compound	space group	system	method	remark	result
overall W(s) deposition reaction from WOF₄(g) and CH₃OH(g), releasing CO₂(g) and 4 HF(g)	-	-	r2SCAN+rVV10//rev-vdW-DF2	this method missed its lab check, putting depositions too far uphill	E_elec(products) − E_elec(reactants) 3.13 eV; ΔG_rxn (200 °C, each gas at 1 bar) 1.17 eV; ΔG_rxn (300 °C, each gas at 1 bar) 0.78 eV; ΔG_rxn (400 °C, each gas at 1 bar) 0.40 eV
amorphous SiO₂ surface model (OH coverage = 4.1 nm⁻²)	-	band of the Si-O stretch of O bonded to Hf and Si (mixed with the Hf-O stretch of O bonded to Hf and Si; motion of the slab's own bonds; one mode per cell) at the reacting site before the step O-H* + O-HfBr3* → (O)2HfBr2* + HBr (earlier: HfBr4 binds at O-H and loses Br as HBr), cell area 1.5 nm²	PBEsol	such values missed their lab check in r2SCAN+rVV10; one small patch, and a learned potential made the glass	harmonic vibrational frequency 1052 cm⁻¹
initially clean monoclinic WO₃(001) with 3.7 × 10¹⁴ O atoms per cm² replaced, each by 2 Cl atoms	-	1.08 nm² surface cell	rev-vdW-DF2//r2SCAN+rVV10	-	change in vacuum level on surface modification, aligned to the potential in the slab interior 0.29 eV
amorphous Si₂₈B₆P₄O₇₅ (BPSG, 3 B : 2 P : 14 Si)	-	reaction P-O + CH3OH → P-OCH3 + H-O of one molecule with one P-O bond, 1.56 Å P–O bond, the one site taken for a low TS, attacked P neighbours 4 O, leaving O neighbours 1 P and 1 Si, 147° to the bond, TS configuration	r2SCAN+rVV10	the glass is a bond-switching model; the highest of 2 saddles; the H passes by way of another atom; a higher saddle may lie on the way	imaginary frequency (rest of the glass fixed) 1153 cm⁻¹; P(attacked)–O(leaving) distance 1.62 Å; P–O_mol distance at the attacked P 1.98 Å; distance of the transferred hydrogen atom from the molecule's oxygen atom 1.24 Å; distance between the leaving O and the transferred H 3.27 Å
protolytic elimination of HCl from Ta(CH₃O)(CH₃)₃Cl + CH₃OH to form Ta(CH₃O)₂(CH₃)₃ in the gas phase	-	-	ωB97X-D3(BJ)	-	reaction entropy change ΔS at 298 K and a pressure of 1 bar -13.7 J/(mol K); zero-point energy correction to the reaction enthalpy -11.2 kJ/mol
Co monomer on Ta(110) with a quarter of the first-layer atoms replaced by Au	-	-	transition-state theory on PBEsol with r2SCAN+rVV10's prefactor	not checked against measurements; the added element's arrangement is assumed; the prefactor is assumed, and may be tenfold off	rate per path of the adatom exchange mechanism with a surface-layer atom at 25 °C 0.038 s⁻¹; rate per path of the adatom exchange mechanism with a surface-layer atom at 100 °C 25 s⁻¹; rate per path of the adatom exchange mechanism with a surface-layer atom at 250 °C 40000 s⁻¹; rate per path of the adatom exchange mechanism with a surface-layer atom at 400 °C 2.4e+06 s⁻¹
Ge	-	complex formed by a Sn substitutional and a H interstitial defect, at the measured lattice, charge 0, spin 1/2, about C3v symmetry, nucleus: Ge with 1 H at 1.64 Å, 3 Ge at 2.45 Å and 1 Sn at 2.84 Å, 2.84 Å from the atom with the most spin	DD-PBE0 on HSE06 geometries	this charge is never the stable one; sensitive to the k-mesh; rough, as it's sensitive to the k-mesh; the isotropic part lacks core polarization	isotropic hyperfine coupling A_iso of the ⁷³Ge nucleus 4.70 MHz; ⁷³Ge axial hyperfine parameter b (defined by A∥ = a + 2b) 0.64 MHz
gaseous NbF5(PMe3)⁻	-	doublet, anion of: pentafluoro(trimethylphosphine)niobium	ωB97X-D3(BJ)	-	E_ZPE 3.384 eV
the aqueous conversion of [As(C3H2O4)(OH)2]⁻ (seesaw, singlet, ligand bound by 2 carboxyl O) to [AsO(C3H2O4)]⁻ (trigonal pyramidal, singlet, ligand bound by 2 carboxyl O)	-	balanced by liquid water; ligand, in any protonation state: malonate	r2SCAN-D4/SMD//B3LYP-D4 with no outer waters	not checked against measurements	standard Gibbs energy change at 25 °C 12.8 kJ/mol
non-polar orthorhombic (Pbcn) Hf0.5Zr0.5O2 with Si on 3.12% of the cation sites and Ce on 3.12% of the cation sites	-	stress-free, one quasi-random Hf15Zr15SiCeO64 cell	HSE06 on r2SCAN+rVV10 geometries	not checked against measurements	HOMO offset relative to the polar orthorhombic Pca2_1 phase, with levels aligned at the anions -0.27 eV; conduction band edge relative to that of the polar Pca21 phase, with levels aligned at the anions 0.03 eV
MgO	Fm-3m	Ti on Mg's site, charge +1, spin 1/2, about D4h symmetry, nucleus: O with 6 Mg at 2.08 to 2.11 Å, 4.7 Å from the atom with the most spin, mean of 8 alike	DD-PBE0 on HSE06 geometries	-	isotropic hyperfine parameter a for ¹⁷O -0.37 MHz; ¹⁷O dipolar hyperfine coupling T (A∥ = a_iso + 2T) -0.17 MHz; ¹⁷O quadrupole coupling constant -0.04 MHz; Voronoi spin population of the atom 0.000 electrons
monoclinic HfO₂	P2₁/c	complex formed by an In atom occupying a Hf lattice site and a Nb atom occupying a Hf lattice site, total spin moment of 1 μB in the +1 charge state and 0 μB in the 0 charge state	DD-r2SCAN	such values missed their lab check	vertical emission energy for radiative electron capture at charge state +1 4.34 eV
a-In–Ga–Zn–O with cation ratio In:Ga:Zn = 2:1:1	-	O atom (bonded to 1 In and 2 Ga; 2.72 Å from the defect) at interstitial H (charge -1; as H on metal; nearest metals Ga at 1.6 Å, In at 2.6 Å, Ga at 2.7 Å, Zn at 2.7 Å and Ga at 2.8 Å)	LAK on r2SCAN geometries	such values missed their lab check; a learned potential made the glass; usually not the lowest form at this charge	¹⁷O C_Q -4.64 MHz
non-crystalline In-Ga oxide of metal composition In:Ga = 1:1	-	O atom (bonded to 2 In and 1 Ga; to 3 In and 1 Ga without the defect; 3.69 Å from the defect) at interstitial H (charge -1; as a hydroxyl; nearest metals Ga at 2.4 Å, Ga at 2.6 Å, Ga at 2.6 Å, In at 2.7 Å and In at 3.4 Å)	r2SCAN	such values missed their lab check; a learned potential made the glass; metals trap two of the electrons, and in HSE06 such forms are almost never as stable as charge +1	¹⁷O C_Q 5.58 MHz; asymmetry parameter of the nuclear quadrupole interaction 0.70
O vacancy with 2 neighboring O replaced by 2 N, near the a-Al₂O₃/a-InGa₃Zn₂O₈ interface	-	distance from interface 1 into the amorphous InGa₃Zn₂O₈: 0.3 Å	r2SCAN	one site in one model; shallow levels aren't counted; involves a charge at which two N have bonded as N2 or its anion; the defect moves or rebonds away from this site; includes a wider rearrangement of the stack	thermodynamically stable charge state with E_F at the valence band maximum of amorphous InGa₃Zn₂O₈ 6 e
an extra Ti atom in silicon-rich hydrogenated amorphous silicon nitride (SiN:H) with 13% H	-	charge +2, Fermi level at mid-gap, mean over cells' lowest sites	DD-PBE0 on r2SCAN geometries	not checked against measurements; the glass is a bond-switching model	insertion energy relative to an isolated Ti atom -2.89 eV